[r2SCAN+rVV10] Nb_5 on the α-cristobalite SiO2(101) surface, surface F concentration 4.9 nm⁻², putative global minimum, unreacted with the surface (remark: this method missed its lab check; rests on an intact structure that is metastable against reacting with the surface): energy per atom to break the cluster up completely into isolated adatoms on the surface = 3.42 eV, E_detach (one atom to an isolated adatom) = 4.80 eV, energy per atom relative to the bulk metal = 2.90 eV, cluster binding energy per atom with respect to atoms in vacuum (> 0 if bound) = 3.86 eV, fragmentation energy into adsorbed clusters of 3 and 2 atoms = 4.96 eV
[r2SCAN+rVV10] Bi_5/β-Si3N4(10-10), NH2 density 4.5 nm⁻², NH density 4.5 nm⁻², putative global minimum, unreacted with the surface (remark: this method missed its lab check): energy per atom to break the cluster up completely into isolated adatoms on the surface = 1.69 eV, E_detach (one atom to an isolated adatom) = 1.11 eV, cluster binding energy per atom with respect to atoms in vacuum (> 0 if bound) = 2.02 eV, fragmentation energy into adsorbed clusters of 3 and 2 atoms = 1.53 eV